First-principles data

Crystal, Symmetry, Method, Bulk modulus K [GPa]
trigonal AlGaSc₄As₆, "P3m1, No. 156", MACE-MPA-0 (machine-learned potential), 60